1. the reaction SiBr2Cl* → SiBr2* + Cl* on Si-terminated TaSi2(10-12): r2SCAN+rVV10//rev-vdW-DF2 (remark: the same calculation in rev-vdW-DF2 missed its lab check) activation barrier from the adsorbed reactant 0.11 eV
2. Si-C bond-breaking step in wet etching of low-k OSG (modeled by the SiF3-CH3 cluster) by aqueous F⁻, no further explicit waters, etchant at 1 mol/L, associative path: ωB97M-V/C-PCM//B3LYP-D4 (remark: this method missed its lab check; no saddle was found, so a constrained structure stands in for it; with so few waters the separated reactants lie too high, so the etchant seems too reactive) Gibbs energy of the second transition state relative to the separated reactants (Si-C breaks, 25 °C) 161.9 kJ/mol
3. isolated Si atom on pristine Pnma-NiSi(010) (b < a, c): RPBE (remark: not checked against measurements; the thin slab distorts; the surface is metastable, as it has a lower form) adsorption energy from the free atom (negative if bound) -4.784 eV
4. breakdown of CH3CH already adsorbed on molybdenum (321) into CH3* and CH*: r2SCAN+rVV10//rev-vdW-DF2 (remark: not checked against measurements) reaction energy (each species adsorbed separately) -0.92 eV
5. gaseous P(vinyl)2, name: divinylphosphorus: CCSD(T)//ωB97X-D3(BJ) (remark: not checked against measurements) vertical ionization energy 7.52 eV, adiabatic ionization energy 7.47 eV, vertical electron affinity 1.21 eV, adiabatic electron affinity 1.36 eV, anion vertical detachment energy 1.38 eV
6. SiHCl3 adsorbate on non-crystalline SiO2 with an areal density of 4.1 OH groups per nm², coverage 0.69 per nm², intact: HSE06-D3//r2SCAN+rVV10 (remark: the same calculation in r2SCAN+rVV10 missed its lab check; one small patch, and a learned potential made the glass; the surface is metastable, as it has a lower form) adsorption energy (negative if bound) -0.78 eV
7. a-InGaZnO (In:Ga:Zn = 1:2:1), O atom (bonded to 2 Ga and 1 Zn; 2.93 Å from the defect) at an O vacancy (charge +2; the missing O was bonded to 1 In, 2 Ga and 1 Zn; nearest metals Ga at 2.4 Å, Zn at 2.5 Å, In at 2.5 Å, Ga at 2.8 Å and Ga at 3.6 Å): r2SCAN meta-GGA (remark: not checked against measurements; a learned potential made the glass; without the cell's charged background, about 0.2 eV higher per unit of positive charge; with the core hole its sign may differ) initial-state O 1s binding-energy shift (relative to its element's mean in the defect-free film) 0.31 eV, initial-state O 1s binding-energy shift (relative to the same atom without the defect) 0.24 eV
8. *AlHCl → *AlCl + *H over Rh(111): r2SCAN+rVV10//rev-vdW-DF2 (remark: this method puts whole depositions too far uphill; a bond is so stretched that an adsorbate may be little more than its pieces; the slab's lower magnetic state isn't used) reaction energy (each species adsorbed separately) -0.05 eV
9. β-trisilicon tetranitride (P6_3/m, No. 176), interstitial C atom (C_{i}), charge 0, spin 1, about Cs symmetry, nucleus: Si with 4 N at 1.73 to 1.74 Å, 5.25 Å from the atom with the most spin: PBEsol on HSE06 geometries (remark: the isotropic part lacks core polarization) isotropic ²⁹Si hyperfine coupling a -5.31 MHz, axial ²⁹Si hyperfine coupling b (A∥ = a + 2b) -0.35 MHz
10. clean Si(111)-2×2 with adatoms, band of the Si-H stretch of SiH bonded to three Si (one mode per cell) at the reacting site after the step GeH4(g) → GeH3* + H* (at an adatom and the nearest rest atom (bare Si and bare Si)), 1.5 nm² cell: GGA-PBEsol (remark: the product may have lower forms) mean length of the stretching bonds 1.508 Å
11. P4mm BaTiO3(001) slab between two SrO-terminated SrRuO3(001) electrodes held at the same potential, 17 cation planes thick, ending in TiO2, at -0.6% biaxial strain, cubic perovskite SrRuO3 strained to fit the film, abrupt single-domain model: spin-polarized r2SCAN+rVV10 on geometries relaxed without spin (remark: the same calculation in HSE06 missed its lab check; sensitive to spin) electron barrier (interface that the polarization points away from) 1.08 eV, electron barrier (interface that the polarization points toward) 0.21 eV, hole barrier (interface that the polarization points away from) 1.15 eV, hole barrier (interface that the polarization points toward) 2.01 eV
12. the reactant complex of the gas-phase protolysis AlCl3 + (CH3)3CNH2 → Al((CH3)3CNH)Cl2 + HCl, singlet: ωB97X-D3(BJ) entropy at 298 K and 1 bar relative to the separated reactants -166.6 J/(mol K), total Hirshfeld charge on the first reactant's atoms -0.35 e
13. ZrO2 with the monoclinic P21/c structure, Ba acceptors on 9.38% of the cation sublattice, O-site vacancies (4.69%) providing charge compensation, stress-free, one quasi-random Zr29Ba3O61 cell: HSE06 on r2SCAN+rVV10 geometries (remark: not checked against measurements; the polar phase is strongly distorted) energy relative to the polar Pca21 phase -7.7 meV per formula unit
14. the bcc Mo(110) / 15 atomic planes of O-terminated monoclinic MoO2(010) / bcc Mo(110) junction, listed from the bottom up, matched at 12:3:12 surface cells, strained by up to 2.8%, each crystal's close-packed rows turned from the last one's by 12° then 12°: RPBE (remark: the same calculation in r2SCAN missed its lab check; an idealized interface; a layer is distorted or partly rebuilt) work of adhesion (between the MoO2 and the upper Mo) 2.05 J/m²
15. oxygen vacancy near the a-Al2O3/a-InGa3Zn2O8 interface, 3.2 Å into the amorphous Al2O3 from interface 1, at a site bonded to 4 Al, Fermi level at the VBM of amorphous InGa3Zn2O8, against O2 molecules: HISS (remark: one site in one model; a lower structure may be missing; not checked against measurements) formation energy (charge +2) -2.29 eV
16. 4H-SiC(0001) surface with each outermost Si atom capped by a single H, butanethiol adsorbed, 0.98 nm² cell: transition-state theory on HSE06-D3(BJ)//r2SCAN+rVV10 (remark: not checked against measurements; on the hexagonally stacked one of this polytype's two terraces) log10 of the rate constant of molecular desorption in s⁻¹ (150 °C) 11.8, log10 of the rate constant of molecular desorption in s⁻¹ (250 °C) 12.7
17. GaAs (gallium(III) arsenide) (F-43m, No. 216), periodically ordered alloy containing 1 P_As per 8 As lattice sites, neutral Ga8As7P cell of symmetry F-43m, in tension along [111], other stresses relaxed: r2SCAN meta-GGA strain energy (at 15% tensile strain) 173.9 meV/atom, strain energy (at 17.5% tensile strain) 219.1 meV/atom
18. Ni3Sn-type Rh3Mo, averaged over orientations, single crystal with fully diffuse surfaces: RPBE + a Boltzmann size-effect model (remark: not checked against measurements; its bulk resistivity comes from a calculation that missed its lab check) thin-film resistivity at 295 K (5 nm thick) 31.7 μΩ cm, thin-film resistivity at 295 K (10 nm thick) 26.5 μΩ cm, thin-film resistivity at 295 K (20 nm thick) 23.7 μΩ cm, thin-film resistivity at 295 K (50 nm thick) 22.1 μΩ cm
19. wurtzite AlN with B on 2.08% of the cation sites, stress-free, one quasi-random Al47BN48 cell, single domain: HSE06 hybrid DFT (remark: not checked against measurements) piezoelectric constant e33 1.52 C/m², piezoelectric constant e31 -0.59 C/m², piezoelectric constant e15 -0.30 C/m², piezoelectric constant e31,f of a clamped film -1.03 C/m²
20. B–O bond cleavage in adsorbed BO, leaving B* and O*, on RuAl(100) with Al termination: harmonic transition-state theory on optB88-vdW//rev-vdW-DF2 (remark: the same calculation in rev-vdW-DF2 missed its lab check on barriers) log10 of the forward rate constant in s⁻¹ (200 °C) -6.6, log10 of the forward rate constant in s⁻¹ (300 °C) -3.2, log10 of the forward rate constant in s⁻¹ (400 °C) -0.9, log10 of the backward rate constant in s⁻¹ (300 °C, per site at unit coverages) 8.2
21. interstitial H in amorphous InGaZnO4, charge -1, with H bonded to Zn at 1.62 Å, Zn at 1.75 Å, and 2.34 Å from the nearest O: r2SCAN meta-GGA (remark: a learned potential made the glass; this method's wavenumbers just missed their lab check) highest harmonic wavenumber of H 1720 cm-1, Bader charge of H -0.45 e
22. corundum (aluminium oxide), interstitial Na atom (Na_{i}), in the growth that favours it most, with chemical potentials relative to the elements of -0.23 eV for Na: r2SCAN with HSE06 band edges (remark: a lower state may be missing; not checked against measurements) formation energy with Fermi level at valence band top (charge +1) -0.47 eV, formation energy with Fermi level in mid gap 3.59 eV
23. gaseous MoOCl3⁻, triplet, anion of: trichlorooxomolybdenum: r2SCAN-D4//ωB97X-D3(BJ) (remark: the singlet is spin-contaminated, so the true gap is probably about twice this) electronic energy of the singlet relative to the triplet 0.23 eV
24. gas-phase ion-pair formation e⁻ + Mg(OH)(OiPr) → Mg(OiPr)⁺ (rearranged) + OH⁻ + e⁻: B2GP-PLYP-D3(BJ)//ωB97X-D3(BJ) (remark: not checked against measurements) thermochemical threshold energy at 0 K 10.01 eV